First-principles data

A sheet of SnCdSSe was studied in HSE06 (remark: doubtful), where its electron affinity (EA) equals 3.4 eV.
Within HSE06@PBE, a free-standing 2D crystal of PbSn3O4 (-1.2% uniaxial strain along the shortest lattice vector) (remark: doubtful) is found to have an electron affinity (EA) of 1.9 eV.
A free-standing 2D crystal of tin(II) telluride (SnTe) (+1.5% in-plane uniaxial strain perpendicular to the shortest lattice vector) was studied in PBE (remark: doubtful: the k-points may have missed a band edge, or a crossing of bands), where its electron affinity (EA) equals 3.5 eV.
Within HSE06+D3(BJ), a free-standing 2D crystal of SrBi2Se4 is found to have an electron affinity (EA) of 4.7 eV.
A free-standing 2D crystal of germanium selenide (GeSe) (+2% in-plane uniaxial strain perpendicular to the shortest lattice vector) was studied in PBE, where its electron affinity (EA) equals 3.4 eV.
A sheet of AlHO2 was studied in PW91 (remark: doubtful), where its electron affinity (EA) equals 2.3 eV.
Within PBE0@PBE, a sheet of GaS (+1.5% uniaxial strain in its plane, at right angles to a shortest lattice vector) is found to have an electron affinity (EA) of 3.3 eV.
Within HSE06+D3(BJ), a sheet of Au2AlGaSe2Te2 (remark: doubtful) is found to have an electron affinity (EA) of 5.2 eV.
Within PBE, a free-standing 2D crystal of Al2TeSe (under an in-plane biaxial strain of +2%) (remark: doubtful) is found to have an electron affinity (EA) of 3.7 eV.
Within PBE, a free-standing 2D crystal of GeBiSbTe4 (under an in-plane biaxial strain of +1.2%) (remark: doubtful) is found to have an electron affinity (EA) of 5.1 eV.
A sheet of PbBi2Te4 was studied in r2SCAN, where its electron affinity (EA) equals 4.3 eV.
Within SCAN, a free-standing 2D crystal of molybdenum disulphide (MoS2) is found to have an electron affinity (EA) of 4.4 eV.
A free-standing 2D crystal of BiSbSe3 (under an in-plane biaxial strain of +1.5%) was studied in LDA, where its electron affinity (EA) equals 5.5 eV.
A free-standing 2D crystal of PbBi2Se4 (+1% in-plane uniaxial strain perpendicular to the shortest lattice vector) was studied in SCAN, where its electron affinity (EA) equals 5.1 eV.
A free-standing 2D crystal of WMoO6 was studied in PBEsol (remark: doubtful), where its electron affinity (EA) equals 8.6 eV.
Within PBEsol, a free-standing 2D crystal of tin monoxide (SnO) is found to have an electron affinity (EA) of 2.5 eV.